Sr2Ca2AsBiO (I4mm), constrained to the Sr2Ca2SbBiO lattice; HSE06; theoretical band gap 1.63 eV